Computed values

[HSE06] Ga2AlB2P5 (R3m), -2% uniaxial strain along [0001]: theoretical bandgap = 1.48 eV